DFT results

According to DFT (PBEsol), a neutral vacant Cr site ($\mathrm{Va_{Cr}}$) (14-fold site) in tetragonal Mo$_4$Cr$_5$ (space group #139) (supercell size: 27 atoms, chemical potential limit: Mo-rich) has an E$_{form}$ of 2.6 eV. At the HSE06 hybrid DFT level, a (100)-oriented film of Rb$_2$NiSb$_2$ (roughly 7 angstroms thick, using the ordered phase's crystallographic axes, outermost antimony atoms replaced by phosphorus) shows an EA of 0.9 eV. At the rev-vdW-DF2 level, a neutral native O interstitial ($\mathrm{O_{i}}$) in orthorhombic disodium molybdate (space group #70) (28 atoms per supercell) shows a calculated maximum gap around the Fermi energy of 3.272 eV and a calculated HOMO-LUMO gap of 3.272 eV. Experimentally, undoped Na2MoO4 (Fd-3m) has an optical gap of 4.57 eV (absorption edge from [F(R)hv]^2 plot, UV-Vis diffuse reflectance). At the BEEF-vdW level, a neutral vacant Ra site ($\mathrm{Va_{Ra}}$) in tetragonal Ra$_2$MgF$_6$ (space group #139) (relative to the pure elements, supercell of 45 atoms) (remark: doubtful: it includes the strain energy of another functional's geometry) shows an E$_{form}$ of 12.4 eV. According to r2SCAN meta-GGA, a Co atom occupying a Cu lattice site ($\mathrm{Co_{Cu}}$) in tetragonal Pd$_2$CuIn (space group #123) (1 of 8 replaced) (remark: doubtful: the run may have ended in a false, metastable or unconverged electronic or spin state) has an a-axis length of 4.057 Å, a lattice parameter c of 3.710 Å, an average nearest-neighbor distance at the 12-coordinate dopant site of 2.789 Å and a change in cell volume per atom of 0.134 %. According to MACE-MPA-0 (machine-learned potential), a neutral vacant Sn site ($\mathrm{Va_{Sn}}$) (8-fold site) in monoclinic CsRb$_3$Cd$_2$Sn$_2$ (space group #6) (relative to the pure elements, supercell of 32 atoms) has an E$_{form}$ of 1.0 eV. At the AM05 level, neutral P on the In site ($\mathrm{P_{In}}$) (site 1 of 2) in tetragonal InGaP$_2$ (space group #115) (32 atoms per supercell) (remark: doubtful: the cell, or its vacuum, may be too small for this result) shows a calculated maximum gap around the Fermi energy of 0.381 eV and a calculated HOMO-LUMO gap of 0.381 eV. Experimentally, undoped InGaP2 (phase not stated) has a band gap of 1.8 eV. According to DFT-LDA, an isolated sheet of monoclinic Ga$_4$S$_3$Te$_3$ (space group #8) (1-layer-thick film) (remark: doubtful) has a work function φ of 5.0 eV. According to HISS, the (110) surface of Hf3Ti2N5 (space group I4/mmm) (8.8 Å film) (remark: doubtful: it includes the strain energy of another functional's geometry) has a surface energy γ of 1.6 J m⁻². According to r2SCAN+rVV10, a neutral Ga vacancy (site 4 of 5) in Ga7AlN6P2 (space group Pm) (32-atom cell) (remark: doubtful: the moment doesn't fit the electron count, so bands are partly filled on this k-mesh) has a net spin magnetic moment per cell of 1.148 μB and a largest single-site spin moment (m$_{max}$) of 0.300 μB. According to optB88-vdW, trigonal Pb$_4$Cd$_2$Se$_5$Te (space group #164) has a θ$_D$ from elastic constants of 190.3 K. At the HSE06 hybrid DFT level, an In atom occupying an Al lattice site ($\mathrm{In_{Al}}$) in C54 RuAl$_2$ (1 of 32 replaced) shows a substitution energy of 1.7 eV. At the rVV10 level, CuAlSeTe (space group Cc) shows a calculated maximum gap around the Fermi energy of 0.923 eV and a calculated HOMO-LUMO gap of 0.923 eV. According to r2SCAN meta-GGA, a neutral vacant I site ($\mathrm{Va_{I}}$) in trigonal Ba$_2$H$_3$I (space group #164) (24 atoms per supercell) has a calculated maximum gap around the Fermi energy of 1.035 eV and a calculated HOMO-LUMO gap of 0.354 eV. At the DFT-LDA level, orthorhombic NaSr$_3$Sb$_2$H (space group #71) shows a CBM effective mass of 0.68 m_e. According to r2SCAN meta-GGA, the hexagonal HfMn$_6$Sn$_6$(10$\bar{1}$1) surface (space group #191) (thickness t = 8.2 Å) (remark: doubtful) has a surface energy γ of 0.9 J m⁻².